Q: What does r²SCAN give for FeNiAs (space group P-62m, #189) (remark: not the ground state)?
A: The electronic density of states near the Fermi level (within about 0.4 eV) is 0.598 states/eV per atom, the spin polarization ratio near the Fermi energy is -27.45 % and the maximum spin magnetic moment on a single atom is 2.893 μB.

Q: What does PBEsol+DMFT give for Pt2Ni2CuRu3 (space group Fmmm, #69) (-1% (001) biaxial strain)?
A: The largest local d moment surviving at long times in the paramagnet is 0.358 μB, the largest unscreened (instantaneous) d-shell local moment is 1.598 μB and the QP mass enhancement is 1.348.

Q: What does spline MEAM (force field) give for omega-phase Ti?
A: The softest optical mode frequency at q = 0 (negative if unstable) is 132.7 1/cm.

Q: What does HSE06 give for ordered In0.375Ga0.625P0.25As0.75 (space group R3m, #160) (-0.8% (0001) biaxial strain)?
A: The calculated Eg^dir is 0.674 eV, the E_strained − E_unstrained is 1.471 meV atom⁻¹ and the average in-plane normal stress (+ tensile, − compressive) is -1.229 GPa.

Q: What does r²SCAN give for Al3Zr (space group P4/mmm, #123) (using the Mg3Zr cell parameters)?
A: The average nearest-neighbor distance is 3.118 Å and the average distance from the Al site to its 12 nearest neighbors is 3.155 Å.

Q: What does HSE06 give for TaW2Ti (space group Imm2)?
A: The volume is 16.4 Å3/atom.

Task: estimate the r²SCAN result for Ba3CaBiTe2Br (space group Immm, #71).
Answer: formation enthalpy -1.85 eV per atom

Q: What does LDA give for ordered Mg0.75Cd0.25O (space group Pmmm, #47)?
A: The calculated Eg^dir is 2.829 eV.